formula & case & theory & crystallographic density [g/cm³] & effective frequency of the polar phonons [1/cm] \\
\hline
polar orthorhombic (Pca21) ZrO2 with Sr on 3.12% of the cation sites, compensating vacancies on 1.56% of the O sites and uncompensated vacancies on 3.12% of the O sites & stress-free, one quasi-random Zr31SrO61 cell & r2SCAN+rVV10 & 5.934 & 299 \\
Pr-doped monoclinic ZrO$_2$ (P21/c) with Pr on 12.5% of cation sites and charge-compensating vacancies on 3.12% of O sites & zero external stress, random alloy modelled by one Zr$_{28}$Pr$_4$O$_{62}$ SQS & r2SCAN+rVV10 & 5.889 & 327 \\